clean (-111) face of ZrO2 in the monoclinic phase, surface Zr atom (bonded to 6 O, and to As of the adsorbate; 1.1 Å below the adsorbate-free surface's top heavy atom) beside intact adsorbed AsH3, at a coverage of 0.75/nm² by HSE06 ΔSCF on r2SCAN+rVV10 geometries (remark: its lab check passed, but had no case like this; its calibration, in a metal, may not carry over; less sure for a transition metal in a compound) => Zr 3d5/2 core-level binding energy (CLBE, from the surface's pre-adsorption vacuum level, aligned to one measured peak) 186.90 eV